Calculated properties

[r2SCAN] Al₃ScN₄ (Cm, No. 8), (010) slab: E_vac − E_VBM = 5.01 eV
[r2SCAN] TaCu₅Sm₂Ba₄O₁₄ (P4/mbm, No. 127), (101) slab: surface energy σ = 1.27 J/m2
[r2SCAN+rVV10] MoNb₃Te₂ (P4mm, No. 99): density ρ = 8.22 g cm⁻³, energy above the lowest-energy combination of other phases = 110 meV atom⁻¹, cohesive energy of the solid = 5.50 eV/atom, DOS at the Fermi level = 1.02 per eV per atom
[r2SCAN+rVV10] Rh₂Ge₃Te₂Se (P-1, No. 2): net magnetization = 0.00 μB per atom